{"compound": "Ba2SrLa3N3O3", "space_group": "Cm", "method": "DFT-r2SCAN", "mean interatomic distance between barium and its 6 nearest neighbouring atoms [Å]": 2.823, "mean interatomic distance between strontium and its 6 nearest neighbouring atoms [Å]": 2.719}
{"compound": "Ba2CaSr3F6", "space_group": "C2/m", "method": "DFT-r2SCAN", "mean interatomic distance between barium and its 6 nearest neighbouring atoms [Å]": 2.734, "mean interatomic distance between calcium and its 6 nearest neighbouring atoms [Å]": 2.396}
{"compound": "Ba2Pb3SnS6", "space_group": "C2", "method": "DFT-HSE06", "mean interatomic distance between barium and its 6 nearest neighbouring atoms [Å]": 3.136, "mean interatomic distance between lead and its 6 nearest neighbouring atoms [Å]": 3.027}